HCO adsorbed on a (111) rhodium surface already carrying 1.3 acetylacetonate groups per square nanometer, 1.57 nm² cell, acac: acetylacetonate by rev-vdW-DF2 -> smallest bond length between C of the adsorbate and Rh of the surface 2.06 Å, smallest bond length between O of the adsorbate and Rh of the surface 2.08 Å, r(C–H) within the adsorbate 1.11 Å, r(C–O) within the adsorbate 1.29 Å